compound & space group & method & result \\
\hline
intermetallic YNi6Ga4 & P-6m2 & DFT-r2SCAN & shear modulus μ 46.2 GPa; Young's modulus 126 GPa; Poisson's coefficient ν 0.36; volumetric mass density 8.04 g cm⁻³; bulk modulus (K) 152 GPa; universal elastic anisotropy (AU) 0.27 \\
intermetallic La6MnBi2 & P-62m & r2SCAN+rVV10 & magnetization 0.053 T; spin polarization of the density of states at the Fermi level 9 % \\
sodium thallium indium oxide (Na4Tl3InO8) & R-3m & DFT-r2SCAN & average net Bader charge per Na atom 0.87 e; average net Bader charge per Tl atom 1.50 e; average net Bader charge per In atom 1.88 e; average net Bader charge per O atom -1.23 e \\
lanthanum palladium scandium sulfide (LaPdScS3) & P21/m & DFT-r2SCAN & occupation n_5d per La atom 1.8; occupation n_4f per La atom 0.2; La 4f-band center vs. EF (occupied states) -2.83 eV; occupation n_4d per Pd atom 9.2; Pd 4d-band center vs. EF (occupied states) -2.90 eV; occupation n_3d per Sc atom 1.7 \\